{"formula": "gas-phase reaction Hf(CH3O)(MeCp)2(CH3) + SiH(NH2)3 → HfH(CH3O)(MeCp)(CH3) + Si(NH2)3(cyclo[C(CH3)CHCHCHCH])", "case": "second reactant: a molecular model of a hydride on nitride; surface modeled: silicon nitride", "xc": "ωB97X-D3(BJ)", "reaction entropy at 298 K and 1 bar [J/(mol K)]": 44.2, "zero-point contribution to the reaction enthalpy [kJ/mol]": -11.6}